DFT results

When Sr-doped polar orthorhombic (Pca2_1) Hf0.5Zr0.5O2 with Sr on 3.12% of cation sites, compensating vacancies on 1.56% and uncompensated vacancies on 1.56% of the O sites (0 GPa, Zr16Hf15SrO62 quasirandom supercell, single configuration, single domain, 1-axis on the long axis, 3-axis on the polarization vector as defined from cubic fluorite) is calculated with r2SCAN (remark: not checked against measurements), the piezoelectric constant e33 is -0.90 C/m², the piezoelectric constant e31 is -1.05 C/m², the piezoelectric constant e32 is -1.20 C/m², the piezoelectric constant e15 is 0.03 C/m² and the piezoelectric constant e24 is 0.77 C/m². We ran r2SCAN on vacancy-compensated Pr-doped Pca2₁ Hf0.5Zr0.5O2, Pr on 12.5% of cation sites and vacancies on 3.12% of O sites (0 GPa, Hf14Zr14Pr4O62 quasirandom supercell, single configuration, single domain, 1-axis on the long axis, 3-axis on the polarization vector as defined from cubic fluorite) (remark: not checked against measurements) and found that its piezoelectric constant e33 is -0.94 C/m², its piezoelectric constant e31 is -0.82 C/m², its piezoelectric constant e32 is -1.20 C/m², its piezoelectric constant e15 is 0.04 C/m² and its piezoelectric constant e24 is 0.67 C/m². We ran HSE06 on cation-substituted wurtzite AlN with 25 Mg and 25 Zr atoms per 100 cation sites and all dopants in every other cation layer perpendicular to the c axis (Al24Mg12Zr12N48 supercell, cell relaxed to zero stress, no domain walls) (remark: not checked against measurements) and found that its piezoelectric constant e33 is 2.14 C/m², its piezoelectric constant e31 is -0.54 C/m², its piezoelectric constant e15 is -0.38 C/m² and its piezoelectric constant e31,f of a clamped film is -1.85 C/m². When polar orthorhombic (Pca21) HfO2 with Sc on 12.5% of the cation sites and Mo on 6.25% of the cation sites (0 GPa, Hf26Sc4Mo2O64 quasirandom supercell, single configuration, single domain, 1-axis on the long axis, 3-axis on the polarization vector as defined from cubic fluorite) is calculated with PBEsol (remark: not checked against measurements), the piezoelectric constant e33 is -1.57 C/m², the piezoelectric constant e31 is -2.23 C/m², the piezoelectric constant e32 is -1.69 C/m², the piezoelectric constant e15 is -0.41 C/m² and the piezoelectric constant e24 is 0.64 C/m². When polar orthorhombic Hf0.5Zr0.5O2 (Pca2₁) with C on 3.12% of anion sites, charge-compensated by vacancies on 3.12% of O sites (0 GPa, Hf16Zr16C2O60 quasirandom supercell, single configuration, single domain, 1-axis on the long axis, 3-axis on the polarization vector as defined from cubic fluorite) is calculated with LDA (remark: not checked against measurements), the piezoelectric constant e33 is -0.87 C/m², the piezoelectric constant e31 is -0.38 C/m², the piezoelectric constant e32 is -0.98 C/m², the piezoelectric constant e15 is 0.07 C/m² and the piezoelectric constant e24 is 0.97 C/m². When ZnS (wurtzite), Cd content 41.7% of cation sites (no applied stress, one SQS realization with cell contents Zn28Cd20S48, uniformly poled (one domain)) is calculated with HSE06 (remark: not checked against measurements), the piezoelectric constant e33 is 0.27 C/m², the piezoelectric constant e31 is -0.17 C/m², the piezoelectric constant e15 is -0.13 C/m² and the piezoelectric constant e31,f of a clamped film is -0.27 C/m². We ran r2SCAN on vacancy-compensated Y-doped Pca2₁ ZrO2, Y on 12.5% of cation sites and vacancies on 3.12% of O sites (ε_biax = -2%, (001) film, one Zr28Y4O62 SQS, monodomain, axes: 1 long, 3 along P (P = 0 in fluorite)) (remark: not checked against measurements; a more distorted form of the stress-free polar phase is lower; linear only in small strains; functionals disagree widely) and found that its piezoelectric constant e33 is 0.29 C/m². We ran r2SCAN on ZnS (wurtzite), Ca content 41.7% of cation sites (no applied stress, one SQS realization with cell contents Zn28Ca20S48, uniformly poled (one domain)) (remark: not checked against measurements) and found that its piezoelectric constant e33 is 1.20 C/m², its piezoelectric constant e31 is -0.19 C/m², its piezoelectric constant e15 is -0.10 C/m² and its piezoelectric constant e31,f of a clamped film is -0.97 C/m². When polar orthorhombic ZrO2 (Pca2₁) with C on 1.56% of anion sites, charge-compensated by vacancies on 1.56% of O sites (fully relaxed (zero stress), Zr32CO62 supercell, single ferroelectric domain, Voigt axes 1 ∥ long lattice vector and 3 ∥ P counted from fluorite) is calculated with PBEsol (remark: not checked against measurements), the piezoelectric constant e33 is -1.13 C/m², the piezoelectric constant e31 is -1.14 C/m², the piezoelectric constant e32 is -1.48 C/m², the piezoelectric constant e15 is -0.13 C/m² and the piezoelectric constant e24 is 0.95 C/m².